Computed values

PbSm2ZrO7 (P-4m2) by DFT (r2SCAN) → average volume per atom 14.0 A^3/atom
H4O4Ti (Fdd2, no. 43) by r²SCAN+U+rVV10 → average volume per atom 7.3 A^3/atom